First-principles data

[DFT-HSE06] L12 MnPt3 [Pm-3m], Si substituting for Mn, 1 in 8: average DOS within approximately ±0.4 eV of the Fermi level = 0.493 states/eV per atom, spin polarization near EF = 8.70 %, net spin magnetic moment per cell = 36.59 μB, largest local spin magnetic moment μ_spin = 4.351 μB